First-principles data

We ran HISS on Ru2CuAl (P4mm) (at the lattice parameters of Ag2CuAl) and found that its density of states within about 0.2 eV of the Fermi level is 0.354 states/eV per atom and its mean Fermi velocity is 3.099 10⁵ m/s.
When SrAg3Ga2 (P6/mmm) is calculated with HSE06 hybrid DFT, the density of states within about 0.2 eV of the Fermi level is 0.366 states/eV per atom.
When MnAu2 (I4/mmm) is calculated with HSE06 hybrid DFT, the density of states within about 0.2 eV of the Fermi level is 0.301 states/eV per atom, the spin polarisation near the Fermi level is -21.84 % and the largest spin moment on one atom is 4.440 μB. Experiment gives it an ordered moment of 3.04 μB (tetragonal, for Mn, 290 K).
When Sr2InSi (Amm2) is calculated with DFT (PBEsol), the density of states within about 0.2 eV of the Fermi level is 0.373 states/eV per atom, the mean Fermi velocity is 3.583 10⁵ m/s, the shear modulus (Hill average) is 25.92 GPa, the Young's modulus (Hill average) is 63.23 GPa, the Drude plasma energy (mean over directions) is 2.099 eV and the resistivity times mean free path, ρλ (mean over directions) is 45.47 10⁻¹⁶ Ω m².
We ran DFT-LDA on MnNiPdSe6 (P312) (remark: not the ground state) and found that its density of states within about 0.2 eV of the Fermi level is 0.436 states/eV per atom, its spin polarisation near the Fermi level is -4.33 % and its largest spin moment on one atom is 2.766 μB.
When Ni4ZnSb (C2/m) is calculated with DFT (PBEsol), the density of states within about 0.2 eV of the Fermi level is 0.666 states/eV per atom, the shear modulus (Hill average) is 51.81 GPa, the Young's modulus (Hill average) is 141.9 GPa, the Poisson's ratio (Hill average) is 0.369, the longitudinal speed of sound in a polycrystal is 5.117 km/s and the transverse speed of sound in a polycrystal is 2.331 km/s.
When gamma'-molybdenum monocarbide (P6_3/mmc) (pressurized to 12 GPa) is calculated with DFT (PBEsol), the density of states within about 0.2 eV of the Fermi level is 0.338 states/eV per atom.
When IrCd2 (Fm-3m) is calculated with HSE06 hybrid DFT, the density of states within about 0.2 eV of the Fermi level is 0.308 states/eV per atom and the mean Fermi velocity is 8.033 10⁵ m/s.